Within PBEsol on rescaled r2SCAN geometries, a free-standing [100] NW (diameter 1.26 nm) of tungsten silicide (I4/mmm, tetragonal) (30-atom W₁₀Si₂₀ repeat unit) (remark: this method missed its lab check on elements' work functions) is found to have a work function of 4.66 eV.
Within rev-vdW-DF2, an adlayer of Cp on Si-terminated TiSi(210) (axes b < c < a) (0.97 nm² cell) (remark: a forced packing, past saturation) is found to have a φ (coverage 5.1 nm⁻²) of 4.06 eV and an average net Bader charge on each adsorbate at 5.1 nm^-2 of -0.56 e.
Within r2SCAN+rVV10, pseudomorphic Au/Pt(111) (2 ML) (remark: the slab's magnetism may be an artefact) is found to have a work function of 5.39 eV, a shortest adlayer–Pt(substrate) interatomic distance, first adlayer of 2.88 Å, a Bader charge per atom in the first layer of 0.04 e, an abs(m_s) per atom in the topmost layer, Hirshfeld partitioning of 0.00 Bohr magnetons and a top-layer d-band center, ε_d − E_F of -3.78 eV.
Within PBEsol on rescaled r2SCAN geometries, a suspended (111)-oriented film, 0.74 nm in thickness, of nickel monoaluminide (Pm3̄m, cubic) (9 atomic planes, Al termination on each side, ordered H adsorption on the top surface at 7.1 atoms nm⁻²) (remark: this method missed its lab check on elements' work functions) is found to have an average work function of the top and bottom surfaces of 4.20 eV.
Within rev-vdW-DF2, an adlayer of atomic Si on Ir(211) (1.09 nm² cell) is found to have a φ (coverage 0.9 nm⁻²) of 5.48 eV, an average net Bader charge on each adsorbate at 0.9 nm^-2 of 0.80 e, a φ (coverage 3.7 nm⁻²) of 5.35 eV, an average net Bader charge on each adsorbate at 3.7 nm^-2 of 0.77 e, a φ (coverage 5.5 nm⁻²) of 5.21 eV and an average net Bader charge on each adsorbate at 5.5 nm^-2 of 0.77 e.
A free-standing 1.17 nm diameter [100] nanowire of RuAl (Pm-3m) (24 atoms per repeat, as Al12Ru12) was studied in RPBE on rescaled r2SCAN geometries (remark: this method missed its lab check on elements' work functions), where its work function equals 4.29 eV.
one Zn atom on free-standing graphene with a 555-777 divacancy (landing site, 70 atoms in the sheet supercell) was studied in r2SCAN+rVV10, where its adatom-side work function equals 4.85 eV.
Within rev-vdW-DF2, an adlayer of (CH3)3CN on Si-terminated Mo5Si3(110) (1.68 nm² cell) (remark: the surface itself rearranges; a forced packing, past saturation) is found to have a φ (coverage 4.8 nm⁻²) of 3.67 eV and an average net Bader charge on each adsorbate at 4.8 nm^-2 of -1.19 e.
Within rev-vdW-DF2, an adsorbed layer of CN on Si-terminated NiSi₂(111) (A = 1.15 nm²) (remark: the surface itself rearranges; at best metastable in rev-vdW-DF2; lies above a mixture of thinner and denser layers in rev-vdW-DF2) is found to have a φ (coverage 9.5 nm⁻²) of 8.56 eV and an average net Bader charge on each adsorbate at 9.5 nm^-2 of -0.82 e.
N-covered Mo(100) at a coverage of 10.1 N atoms/nm², starting from the clean surface (cell area 0.79 nm²) was studied in RPBE//r2SCAN+rVV10 (remark: a rebuilt layer, which a real surface needn't reach; r2SCAN+rVV10 missed its lab check on level shifts; r2SCAN+rVV10's magnetism here may be an artefact), where its work function equals 3.46 eV and its Φ(modified) − Φ(unmodified) equals -0.44 eV.
C₂H₅-covered Al-terminated θ-CuAl₂(001) (A = 1.46 nm²) was studied in rev-vdW-DF2 (remark: the surface itself rearranges), where its φ (coverage 10.3 nm⁻²) equals 4.11 eV and its average net Bader charge on each adsorbate at 10.3 nm^-2 equals -0.69 e.
Within rev-vdW-DF2, an adlayer of NH3 on Al/Rh-terminated RhAl(110) (1.01 nm² cell) is found to have a φ (coverage 1.0 nm⁻²) of 4.13 eV, an average net Bader charge on each adsorbate at 1.0 nm^-2 of -0.05 e, a φ (coverage 2.0 nm⁻²) of 3.45 eV, an average net Bader charge on each adsorbate at 2.0 nm^-2 of 0.11 e, a φ (coverage 3.0 nm⁻²) of 3.04 eV and an average net Bader charge on each adsorbate at 3.0 nm^-2 of 0.01 e.
Within rev-vdW-DF2, surface-bound C₂H₅ on the (110) facet of tungsten (A = 1.14 nm²) is found to have a φ (coverage 8.8 nm⁻²) of 3.40 eV and an average net Bader charge on each adsorbate at 8.8 nm^-2 of -0.47 e.
one Pb atom on a free-standing graphene membrane from which one C atom has been removed (landing site, 71 atoms in the sheet supercell) was studied in r2SCAN+rVV10, where its adatom-side work function equals 4.46 eV.
Within r2SCAN+rVV10, pseudomorphic Os/Au(111) (θ = 1 ML) is found to have a work function of 5.77 eV, a shortest adlayer–Au(substrate) interatomic distance, first adlayer of 2.78 Å, a Bader charge per atom in the first layer of 0.06 e, an abs(m_s) per atom in the topmost layer, Hirshfeld partitioning of 1.19 Bohr magnetons and a top-layer d-band center, ε_d − E_F of -1.09 eV.
Within rev-vdW-DF2, an adlayer of atomic Ta on N-terminated ε-TaN(10-11) (1.12 nm² cell) (remark: lies above a mixture of thinner and denser layers in rev-vdW-DF2) is found to have a φ (coverage 8.9 nm⁻²) of 4.35 eV, an average net Bader charge on each adsorbate at 8.9 nm^-2 of 0.34 e, a φ (coverage 10.7 nm⁻²) of 4.21 eV, an average net Bader charge on each adsorbate at 10.7 nm^-2 of 0.26 e, a φ (coverage 12.5 nm⁻²) of 4.20 eV and an average net Bader charge on each adsorbate at 12.5 nm^-2 of 0.25 e.